Calculated properties

Compound  System  Method  Remark  Result
an uncharged 180° domain wall in an SnS-type monolayer of GeS  at +4% strain along the armchair axis with the other axis held, started on a row with an upper metal, two walls per 10 cells  LDA  not checked against measurements; the wall may be at a saddle, and functionals differ widely  DW energy EDW (negative if the striped state is preferred) 88.51 meV/Å; domain-wall width from the steepest row-to-row gradient 5.4 Å; polar displacement ratio u_max/u0 (peak between walls over uniform layer) 0.99
uncharged 180° domain wall in a CuInP2S6-type monolayer of CuInP2Se6  at +2% biaxial strain, started between two rows of mobile ions, two walls per 4 cells  GGA-PBEsol  not checked against measurements; the wall may be at a saddle, and functionals differ widely  DW energy EDW (negative if the striped state is preferred) -4.81 meV/Å; domain-wall width from the steepest row-to-row gradient 5.7 Å; polar displacement ratio u_max/u0 (peak between walls over uniform layer) 1.02
uncharged 180° domain wall in an NbOI2-type monolayer of NbOFCl (Cl and F on alternate bridges, with the metals paired across Cl)  started between two pairs of chains, two walls per 2 cells  GGA-PBEsol  not checked against measurements; the wall may be at a saddle, and functionals differ widely  DW energy EDW (negative if the striped state is preferred) -2.01 meV/Å; polar displacement ratio u_max/u0 (peak between walls over uniform layer) 1.07